DFT results

Crystal & Symmetry & System & Functional & Remark & Result \\
\hline
monoclinic Nb$_2$TiWO$_8$ & Pm & uniaxial strain ε = +1% along [001] & WC & - & mean density of states in a window of roughly ±0.4 eV centred on E$_{F}$ 0.468 states/eV per atom \\
Ti4Co7Ge6 & Im-3m & at 6 GPa & GGA-PBE & - & mean density of states in a window of roughly ±0.4 eV centred on E$_{F}$ 0.632 states/eV per atom \\
PbSi$_{3}$C$_{2}$Ge$_{2}$ & P3m1, no. 156 & - & vdW-DF-cx & - & mean density of states in a window of roughly ±0.4 eV centred on E$_{F}$ 0.253 states/eV per atom \\
CrTiNbN$_{3}$ & P$\bar{3}$m1, no. 164 & ε = +3.6% along [0001], all other strain components zero & RPBE & - & mean density of states in a window of roughly ±0.4 eV centred on E$_{F}$ 0.459 states/eV per atom; electron spin polarization in an energy window around E$_{F}$ 6.27 %; maximum spin magnetic moment on a single atom 2.462 Bohr magnetons \\
monoclinic Ti$_2$WNbO$_8$ & P2/m & (010) biaxial strain, ε = +1% & RPBE & - & mean density of states in a window of roughly ±0.4 eV centred on E$_{F}$ 0.478 states/eV per atom \\
RuAl$_{2}$N$_{3}$ & Pmmn, no. 59 & - & r²SCAN & - & mean density of states in a window of roughly ±0.4 eV centred on E$_{F}$ 0.319 states/eV per atom \\
VW$_{4}$Si$_{10}$ & I4/mmm, no. 139 & pressurized to 6 GPa & GGA-PBE & - & mean density of states in a window of roughly ±0.4 eV centred on E$_{F}$ 0.206 states/eV per atom \\
PbSi5C3Ge3 & P3m1 & +0.75% uniaxial strain along [1-100] & GGA-PBEsol & - & mean density of states in a window of roughly ±0.4 eV centred on E$_{F}$ 0.115 states/eV per atom; strain energy 0.415 meV/atom; longitudinal stress in uniaxial tension (+) or compression (−) 1.081 GPa \\
Ta$_{5}$Ge$_{3}$ & I4/mcm, no. 140 & - & GGA-PBE & - & mean density of states in a window of roughly ±0.4 eV centred on E$_{F}$ 0.372 states/eV per atom \\
NbW$_{2}$CN$_{2}$ & P3m1, no. 156 & pressurized to 8 GPa & r²SCAN & - & mean density of states in a window of roughly ±0.4 eV centred on E$_{F}$ 0.495 states/eV per atom \\
Ni$_{3}$Ag$_{2}$Cu$_{3}$Al$_{4}$ & P3m1, no. 156 & - & vdW-DF-C09 & - & mean density of states in a window of roughly ±0.4 eV centred on E$_{F}$ 0.403 states/eV per atom \\
NbTi3O8 & Pmm2 & +2.4% biaxial strain in the (010) plane, other dimensions held & r²SCAN & doubtful & mean density of states in a window of roughly ±0.4 eV centred on E$_{F}$ 0.336 states/eV per atom \\